According to r2SCAN on HSE06 geometries, a tungsten–oxygen defect pair ($\mathrm{W_{Hf}}$–$\mathrm{O_{i}}$) in monoclinic hafnia (charge +1, spin 1/2, about C1 symmetry, nucleus: O with 3 Hf at 2.05 to 2.11 Å, 4.35 Å from the atom with the most spin) (remark: this charge is never the stable one; the sign means little, as η is near 1) has an e²qQ/h for ¹⁷O of 0.69 MHz. At the r2SCAN on HSE06 geometries level, barium incorporated on the zirconium sublattice ($\mathrm{Ba_{Zr}}$) in monoclinic zirconium dioxide (P2$_{1}$/c) (charge -1, spin 1/2, about C1 symmetry, nucleus: O with 3 Zr at 2.06 to 2.14 Å, 2.7 Å from the atom with the most spin) (remark: this charge is never the stable one) shows an e²qQ/h for ¹⁷O of -0.47 MHz and an integrated spin magnetization in the atom's Voronoi volume of 0.025 electrons. At the r2SCAN on HSE06 geometries level, a silicon–tungsten defect pair ($\mathrm{Si_{Hf}}$–$\mathrm{W_{Hf}}$) in ordered Hf$_{0.5}$Zr$_{0.5}$O$_{2}$ (Pc) (polar orthorhombic phase, Hf and Zr in alternate (001) planes, charge +1, spin 1/2, about C1 symmetry, nucleus: O with 1 W at 2.08 Å and 2 Zr at 2.11 to 2.17 Å, 2.08 Å from the atom with the most spin) shows an e²qQ/h for ¹⁷O of -1.61 MHz and an integrated spin magnetization in the atom's Voronoi volume of 0.041 electrons. At the r2SCAN on HSE06 geometries level, a boron–sulfur defect pair ($\mathrm{B_{Si}}$–$\mathrm{S_{O}}$) in α-quartz silicon dioxide (charge 0, spin 1/2, about C1 symmetry, nucleus: O with 1 B at 1.37 Å and 1 Si at 1.60 Å, 2.96 Å from the atom with the most spin) shows an e²qQ/h for ¹⁷O of -6.13 MHz and an integrated spin magnetization in the atom's Voronoi volume of 0.028 electrons. At the r2SCAN on HSE06 geometries level, a zinc–vacancy defect pair ($\mathrm{Zn_{Ga}}$–$\mathrm{V_{O}}$) in β-gallium(III) oxide (charge 0, spin 1/2, on the O site with 3 Ga at a mean 1.91 Å and the Ga site with 6 O at a mean 2.00 Å, about C1 symmetry, nucleus: O with 3 Ga at 1.88 to 2.03 Å and 1 Zn at 2.16 Å, 4.27 Å from the atom with the most spin) (remark: this charge is never the stable one) shows an e²qQ/h for ¹⁷O of -3.17 MHz and an integrated spin magnetization in the atom's Voronoi volume of 0.014 electrons.